Compound, Space group, System, Method, Remark, Result
bare W(110), -, "reaction Ru(EtCp)2 → C14H17Ru* + H* (by C-H scission; Ru(EtCp)2 = bis(ethylcyclopentadienyl)ruthenium) at a full inhibitor layer of aniline (bound by aniline → C6H6N* + ½ H2; 2.0 per nm²), less one molecule per cell,, 1.48 nm² cell", r²SCAN+rVV10, -, reacting C-H distance at the transition state 1.60 Å; reacting H-W distance at the transition state 1.82 Å; reacting C-W distance at the transition state 2.18 Å
Σ17 STGB with boundary plane (410) and tilt axis [001] in cubic rock-salt TiC, -, -, DFT (r2SCAN), -, "radius of the largest interstitial hole, to the nearest nucleus 2.10 Å"
amorphous InGaZnO4 (cooled at 3 K/ps), -, "O atom (bonded to 1 In, 1 Ga and 1 Zn; 3.29 Å from the defect) at an O vacancy holding two H (charge +2; as one H on metal and a hydroxyl; the missing O was bonded to 1 In, 1 Ga and 1 Zn; nearest metals In at 2.0 Å, Ga at 2.0 Å, Zn at 2.5 Å, Zn at 2.9 Å and Ga at 2.9 Å)", HSE06 on r²SCAN geometries, "such values missed their lab check; a learned potential made the glass; the sign means little, as η is near 1", quadrupole coupling C_Q of ¹⁷O -3.59 MHz
"F-covered Ru(0001) at a coverage of 15.9 F atoms/nm², starting from the clean surface", -, "reaction HF(g) → F(surface) + 1/2 H2(g), 0.76 nm² cell", rev-vdW-DF2//r²SCAN+rVV10, r2SCAN+rVV10 missed its lab check, mean reaction energy (from zero up to this coverage) 0.05 eV
gaseous TeCl(SH)⁻, -, "doublet, anion of: chloro(sulfanyl)tellurium", ωB97X-D3(BJ), -, Hirshfeld charge on the Te atom -0.13 e; Hirshfeld charge on the Cl atom -0.56 e; Hirshfeld charge on the sulfanyl ligand -0.31 e; Hirshfeld spin population on the Te atom 0.76; Hirshfeld spin population on the Cl atom 0.09; Hirshfeld spin population on the sulfanyl ligand 0.14
amorphous Al2O3 with 7.2 OH per nm², -, "MoOF4 adsorbed on a full inhibitor layer of aniline (bound by aniline + OH* → C6H6N* + H2O; 4.5 per nm²), less one molecule per cell,, 1.11 nm² cell", r²SCAN+rVV10, "not checked against measurements; one patch of a glass that a learned potential made; the adsorbed precursor has a lower state, perhaps behind a barrier; the slab has a lower form", molecular adsorption energy (negative if bound) -1.22 eV
formation of SiF(SiH3)3 and H2O from HF and Si(OH)(SiH3)3 in aqueous solution, -, "undissociated molecules at 1 mol/L in pure water, no explicit solvent", r²SCAN-D4/SMD//B3LYP-D4, checked against only a few measurements; the continuum hydrates HF too weakly, Gibbs energy of reaction at 25 °C -32.1 kJ/mol
"GeH4 adsorbed on a free monolayer of MoS2, with one top S in 16 missing", -, "coverage 0.72 per nm², intact", r²SCAN+rVV10, -, net Bader charge on the adsorbate -0.01 e; vacuum level shift on adsorption -0.02 eV
reaction Si2HCl5(g) + e⁻ → Si(SiCl3)Cl2⁺(g) + H⁻(g) + e⁻, -, parent molecule: pentachlorodisilane, r²SCAN-D4//ωB97X-D3(BJ), not checked against measurements, thermochemical threshold energy at 0 K 10.49 eV
orthorhombic HfO2(100) on amorphous Al2O3, -, model's 8 O atoms bonded to two Al and one Hf in the amorphous Al2O3 in a stack, PBEsol on HSE06 geometries, atoms' shifts narrowly missed their lab check; one small model of the interface; the band offset between the layers probably has the wrong sign, mean initial-state O 1s binding-energy shift (relative to the mean line inside the orthorhombic HfO2) -0.41 eV; lowest initial-state O 1s binding-energy shift (relative to the mean line inside the orthorhombic HfO2) -0.85 eV; highest initial-state O 1s binding-energy shift (relative to the mean line inside the orthorhombic HfO2) -0.06 eV
isolated slab with 6 metal-atom layers built from bulk P42/nmc ZrO2 in the (110) orientation, -, "indexed on a 3.6 × 3.6 × 5.2 Å cell, with 2 H2O taken up on each face per 26 Å² cell", r²SCAN+rVV10, not checked against measurements; sensitive to the arrangement of H, "magnitude of the difference between its faces' vacuum levels 0.01 eV; change in ionisation energy from the bare film (from the bulk band edge, mean of both faces) -2.00 eV"
SiF3CH3_ads → SiF2CH3_ads + F_ads on silicon-terminated NiSi2(111), -, -, harmonic transition-state theory on optB88-vdW//rev-vdW-DF2, the same calculation in rev-vdW-DF2 missed its lab check on barriers, "log10 of the forward rate constant in s⁻¹ (200 °C) -0.2; log10 of the forward rate constant in s⁻¹ (300 °C) 2.0; log10 of the forward rate constant in s⁻¹ (400 °C) 3.5; log10 of the backward rate constant in s⁻¹ (300 °C, per site at unit coverages) -1.3; log10 of the reaction probability per collision from the gas (300 °C) -10.7"
regular Hf-O bond near the interface of HfO2/nitrided SiO2 on Si(001), -, "1.1 Å into the amorphous SiO2 from interface 2, the first interface of SiO2 with HfO2, total charge 0, reaction: Hf-O + H2 → Hf-H + H-O", hybrid DFT (HSE06), one path at one site in one model; the bonds that change differ from those named; an end point may not be fully relaxed; not checked against measurements, energy of the initial state relative to the neutral site alone and H2 in the gas 0.13 eV; energy of the transition state relative to the neutral site alone and H2 in the gas 2.48 eV; energy of the final state relative to the neutral site alone and H2 in the gas 1.71 eV
P-4m2 Si3Ge with 2.5×10²⁰ Al atoms/cm³ occupying 0.694% of the Si positions, -, "ordered alloy, periodic array of neutral dopants, site beside 2 Si and 2 Ge, at the undoped r2SCAN lattice, site symmetry mm2, no spin-orbit coupling", TASK on r²SCAN geometries, "the same calculation in HSE06 missed its lab check; another form is close in energy, and other methods may prefer it", optical effective mass of the holes 0.293 m_e; unscreened plasma energy 1.09 eV
gas-phase reaction [ZnMe(NEtMe)]2 → 2 ZnMe(NEtMe), -, -, ωB97M-V//PBE0-D3(BJ), not checked against measurements, dissociation enthalpy at 298 K 129.4 kJ/mol; Gibbs energy of reaction at 298 K and 1 bar 71 kJ/mol; Gibbs energy of reaction at 500 K and 1 bar 29 kJ/mol; Gibbs energy of reaction at 700 K and 1 bar -12 kJ/mol
hexagonal AsNb3Te3, P6_3/m, r2SCAN structure, PBEsol + Boltzmann transport with a constant mean free path, not checked against measurements, "transverse orbital magnetoresistance Δρ/ρ (averaged over three axes, with field times mean free path at 100 T nm) 3.7 %; transverse orbital magnetoresistance Δρ/ρ (averaged over three axes, with field times mean free path at 1000 T nm) 97 %; longitudinal orbital magnetoresistance Δρ/ρ (averaged over three axes, with field times mean free path at 100 T nm) 1.7 %; longitudinal orbital magnetoresistance Δρ/ρ (averaged over three axes, with field times mean free path at 1000 T nm) 34 %"
tetragonal iridium oxide, P4_2/mnm, H trapped at a vacancy of Ir, PBEsol on rescaled r²SCAN geometries, not checked against measurements, log10 of the vacancies per host atom needed to trap half of the H (100 °C) -25.8; log10 of the vacancies per host atom needed to trap half of the H (400 °C) -14.7; log10 of the vacancies per host atom needed to trap half of the H (800 °C) -9.5
monoclinic pentascandium octachloride, C2/m, -, r²SCAN+rVV10//rev-vdW-DF2, has imaginary modes; open d shells are described poorly without a U; only collinear orders in a small cell were searched, net magnetic moment per formula unit 0.43 μB; largest atomic moment 0.36 μB
product complex of the gas-phase reaction Ru(EtCp)(dmpd) + Si(NH2)4 → Ru(NHSi(NH2)3)(EtCp) + Hdmpd, -, "singlet; second reactant: a molecular model of an amino group; surface modeled: silicon nitride; Hdmpd: 2,4-dimethyl-1,3-pentadiene, dmpd: 2,4-dimethylpentadienyl", ωB97X-D3(BJ), -, Ru-C distance (bond that the reaction breaks) 2.13 Å; Ru-C Mayer bond order (bond that the reaction breaks) 2.43; H-N distance (bond that the reaction breaks) 2.60 Å; H-N Mayer bond order (bond that the reaction breaks) 0.00; Ru-N distance (bond that the reaction forms) 2.08 Å; Ru-N Mayer bond order (bond that the reaction forms) 0.62
a single Ti adatom on two layers of pseudomorphic Ti on Ta(110), -, -, transition-state theory on r²SCAN+rVV10 with PBEsol's prefactor, not checked against measurements; the added element's arrangement is assumed, rate per path of hopping in the second easiest direction (25 °C) 4.4e+06 s⁻¹; rate per path of hopping in the second easiest direction (100 °C) 5.3e+07 s⁻¹; rate per path of hopping in the second easiest direction (250 °C) 9e+08 s⁻¹; rate per path of hopping in the second easiest direction (400 °C) 4.4e+09 s⁻¹
gas-phase dissociation SnH3Me⁻ → SnH2Me + H⁻, -, -, ωB97M-V//ωB97X-D3(BJ), not checked against measurements; the ion is at best metastable, dissociation energy at 0 K 1.83 eV
non-crystalline In–Ga–Zn oxide with [In]:[Ga]:[Zn] = 1:3:6, -, "O atom (bonded to 1 Ga and 3 Zn; 2.76 Å from the defect) at an O vacancy (charge +2; the missing O was bonded to 2 Ga and 2 Zn; nearest metals Zn at 2.4 Å, Ga at 2.4 Å, Zn at 2.5 Å, Ga at 3.0 Å and Zn at 3.1 Å)", LAK on r²SCAN geometries, "such values missed their lab check; a learned potential made the glass; the sign means little, as η is near 1", quadrupole coupling C_Q of ¹⁷O -2.79 MHz
the reaction H2* + F* → HF* + H* on Si-terminated IrSi(011) (axes b < a < c), -, -, rev-vdW-DF2, not checked against measurements, reaction energy (each species adsorbed separately) 1.00 eV
*SiHCl2 → *SiHCl + *Cl on the Ni/Si-terminated NiSi(111) facet, -, -, rev-vdW-DF2, -, Si-Cl distance in the transition state (breaking bond) 2.90 Å; magnitude of the transition state's imaginary frequency (rigid slab) 88 cm-1; net Bader charge on the adsorbate in the transition state -0.37 e; zero-point correction to the forward barrier -0.03 eV